Computed values

HfTaNbN$_3$ in P3m1, no. 156, neutral Ta vacancy defect (site 2 of 2), 48 atoms/cell; r2SCAN+SOC; density of states N(E) averaged over approximately E$_F$ ± 0.4 eV 0.273 states/eV per atom